1. 4H-SiC (11$\bar{2}$0) surface with the remaining sites H-covered, reaction NH2* → NH2(g) (desorption of a radical) at a surface Si atom, a neighbouring C bears H, 1.07 nm² cell: r2SCAN+rVV10 length of the Si-N bond before it breaks 1.73 Å